First-principles data

When an ordered monolayer of the carboxylic acid C12H24O2 (R-COOH → RCOO* + H*, R = undecyl, H* on a surface anion) on bare monoclinic HfO₂(001) substrate (2-molecule cell, 2.53 molecules/nm²) is calculated with rev-vdW-DF2 (remark: this kind of calculation missed its lab check; such changes were mostly too negative; includes a rearrangement of the surface), the WF shift vs. uncoated substrate (flat-band vacuum-level step) is -1.74 eV.